Simulation summary

Eu2H3S3Cl (Pm) | r²SCAN+U, with Eu²⁺ and U = 5 eV | position of the lowest empty 4f level by r2SCAN+U 11.2 eV | position of the highest filled 4f level by r2SCAN+U 1.0 eV
LiEuCl3 (Cmcm) | r²SCAN+U, with Eu²⁺ and U = 5 eV | position of the lowest empty 4f level by r2SCAN+U 12.1 eV | position of the highest filled 4f level by r2SCAN+U 1.7 eV
EuPdAs (P6_3/mmc) | r²SCAN+U, with Eu²⁺ and U = 5 eV | position of the lowest empty 4f level by r2SCAN+U 9.4 eV | position of the highest filled 4f level by r2SCAN+U -1.0 eV
EuSiF6 (P-31c) | r²SCAN+U, with Eu²⁺ and U = 5 eV | position of the lowest empty 4f level by r2SCAN+U 15.0 eV | position of the highest filled 4f level by r2SCAN+U 4.1 eV
EuH2S2 (P-3m1) | r²SCAN+U, with Eu²⁺ and U = 5 eV | position of the lowest empty 4f level by r2SCAN+U 11.2 eV | position of the highest filled 4f level by r2SCAN+U 0.8 eV
CsEu2Nb3O10 (P4/mmm) | r²SCAN+U, with Eu²⁺ and U = 5 eV | position of the lowest empty 4f level by r2SCAN+U 12.6 eV | position of the highest filled 4f level by r2SCAN+U 1.9 eV
SrEuCl2F2 (P4mm) | r²SCAN+U, with Eu²⁺ and U = 5 eV | position of the lowest empty 4f level by r2SCAN+U 13.4 eV | position of the highest filled 4f level by r2SCAN+U 2.6 eV
BaEuAl4O8 (P-31m) | r²SCAN+U, with Eu²⁺ and U = 5 eV | position of the lowest empty 4f level by r2SCAN+U 13.3 eV | position of the highest filled 4f level by r2SCAN+U 2.6 eV
LiEuGaS3 (Cmcm) | r²SCAN+U, with Eu²⁺ and U = 5 eV | position of the lowest empty 4f level by r2SCAN+U 10.1 eV | position of the highest filled 4f level by r2SCAN+U -0.3 eV
Eu4Bi2O (I4/mmm) | r²SCAN+U, with Eu²⁺ and U = 5 eV | position of the lowest empty 4f level by r2SCAN+U 8.6 eV | position of the highest filled 4f level by r2SCAN+U -1.5 eV